First-principles data

CH4 adsorbed on the hydroxylated monoclinic HfO2 (-111) surface (2.3 terminal OH/nm² and 2.3 bridging OH/nm²) (coverage 0.76 per nm², intact) was studied in r2SCAN+rVV10, where its shortest C-Hf bond length between adsorbate and surface equals 3.14 Å and its largest change in carbon-hydrogen bond length on adsorption equals 0.006 Å.